At the r2SCAN+rVV10 level, InNbTi2 (P4/mmm) (remark: the magnetic order is undecided) shows a largest atomic moment of 0.49 μB, a magnetisation of 0.00 T, a size of the spin polarisation at Fermi level of 0.0 % and a lead of parallel spins over the best other order of -2.4 meV per magnetic atom. According to DFT (PBEsol), Hg5Ti3Zr (I4mm) (remark: the magnetic order is undecided) has a largest atomic moment of 0.59 μB, a magnetisation of 0.00 T, a size of the spin polarisation at Fermi level of 0.0 % and a lead of parallel spins over the best other order of -2 meV per magnetic atom. According to DFT (r2SCAN), Bi2RuTi3Zr3 (P-62m) has a largest atomic moment of 0.78 μB, a magnetisation of 0.00 T, a size of the spin polarisation at Fermi level of 0.0 % and a lead of parallel spins over the best other order of -9 meV per magnetic atom. According to DFT (r2SCAN), Ga3La5 (I4/mcm) has a largest atomic moment of 0.15 μB, a magnetisation of 0.08 T, a size of the spin polarisation at Fermi level of 6 % and a lead of parallel spins over the best other order of 19 meV per magnetic atom.